{"formula": "monoclinic MgCa2Cl6", "sg": "C2/m, #12", "case": "temperature: 300", "xc": "Boltzmann equation in PET-OMat, on a structure that the potential relaxed and DFT didn't", "phonon mean-free-path at a normalised accumulated thermal conductivity of 0.5 at room temperature (Peierls–Boltzmann equation, ML interatomic potential) [nm]": 12.1}